Computed values

[transition-state theory with Eckart tunneling on PW6B95-D3(BJ)//ωB97X-D3(BJ)] gas-phase reaction CoCp(CO) + SiH3NHSiH3 → CoH(N(SiH3)2)Cp(CO), second reactant: a molecular model of an imide bridge; surface modeled: silicon nitride (remark: not checked against measurements; needs a change of spin, so may be far slower): log10 of the high-pressure-limit rate constant (cm³ molecule⁻¹ s⁻¹) for the singlet pathway at 100 °C = -28.9, log10 of the high-pressure-limit rate constant (cm³ molecule⁻¹ s⁻¹) for the singlet pathway at 200 °C = -26.3, log10 of the high-pressure-limit rate constant (cm³ molecule⁻¹ s⁻¹) for the singlet pathway at 300 °C = -24.6, log10 of the high-pressure-limit rate constant (cm³ molecule⁻¹ s⁻¹) for the singlet pathway at 400 °C = -23.4
[r2SCAN+rVV10] CH3 adsorbed on the hydrogen-terminated Si0.5Ge0.5(100) surface with a (2×1) dimer reconstruction and a single H on each dimer atom, associative (non-dissociative) adsorption at 0.82 nm⁻² (remark: one random arrangement of the alloy; at best metastable, as a reacted form is lower in r2SCAN+rVV10; a bond of the surface opens): minimum C-Si distance between adsorbate C and surface Si = 1.88 angstrom, largest C-H bond length change upon adsorption = 0.014 angstrom
[HISS] ZnGaInO4 (#10), S_O defect, ordered-cation model, O site with local environment In×3, Zn×1, mean 2.12 Å, N↑ − N↓ equivalent to 0 μB at q = +4 and 1 μB at q = +3 (remark: it has rearranged away from the named sites; one charge is never the lowest (negative U); an unsure charge correction; such values missed their lab check): structural relaxation energy of the q = +4 state from the atomic positions of the q = +3 state = 3.25 eV, Huang–Rhys factor in charge state +4, starting from the geometry of charge state +3 = 69, effective phonon energy ħΩ in charge state +4, along the +4/+3 configuration coordinate = 46 meV, effective phonon energy ħΩ in charge state +3, along the +4/+3 configuration coordinate = 22 meV
[r2SCAN-D4/SMD//B3LYP-D4] aqueous cleavage of the In-O bond of In(OH)2(H2O)-OSn(OH)3 (a cluster model of an oxide of In, Ga, Zn or Sn, such as IGZO or ITO) by H3PO4, 3 additional explicit water molecules, 1 M etchant, pathway in which the metal first binds the incoming group (remark: this method missed its lab check; the change with temperature is unreliable; the metal has fewer neighbors than in many solids, so may react far more easily than its film; the metal may hold too few waters; ωB97M-V's barriers on metals are below measured ones; forms with a further bridge, which can be much lower, were left out): log10 of the per-bond transition state theory rate in s⁻¹ at 80 °C in 1 M etchant = 7.0, log10 of the per-bond transition state theory rate in s⁻¹ at 160 °C in 1 M etchant = 8.0
[a collision-limit estimate on ωB97M(2)//PBE0-D3(BJ)] gas-phase reaction Ta(NMe2)3 → Ta(NMe2)2 + NMe2 (remark: not checked against measurements): upper-limit estimate of log10(k∞ / s⁻¹) at T = 200 °C = -21.2, upper-limit estimate of log10(k∞ / s⁻¹) at T = 300 °C = -14.1, upper-limit estimate of log10(k∞ / s⁻¹) at T = 400 °C = -9.1
[DFT-r2SCAN] ZnO, Na_Zn-Va_O complex, charge -1, atom: Na with 3 O at 2.16 to 2.18 Å, part of the defect (remark: the vacancy's electrons may be shared out unevenly): ground-state Bader charge of Na = 0.83 e
[PBEsol + Boltzmann transport with a constant mean free path] Pd4Sc5Si6 (#71), relaxed using the r2SCAN functional, a the shortest axis and c the longest (remark: not checked against measurements): orbital contribution to the transverse MR ratio (3-axis avg., B·λ = 100 T·nm) = 3.3 %, orbital contribution to the transverse MR ratio (3-axis avg., B·λ = 1000 T·nm) = 81 %, ordinary (orbital) longitudinal magnetoresistance averaged over three axes at a field–mean-free-path product of 100 T nm = 1.5 %, ordinary (orbital) longitudinal magnetoresistance averaged over three axes at a field–mean-free-path product of 1000 T nm = 28 %
[DFT-HSE06] defect complex V_O + 2 H near the heterointerface of an amorphous SiO2 film on amorphous InGaZnO4, at a depth of 1.3 Å in amorphous InGaZnO4 from interface 1 (remark: one site in one model; a lower structure may be missing; not checked against measurements): −ΔE for the capture of 2 free H atoms, with q = +2 before and after capture = 5.53 eV, total binding energy with respect to 2 isolated H atoms (positive = stable), Fermi level at the a-InGaZnO4 conduction band edge = 5.53 eV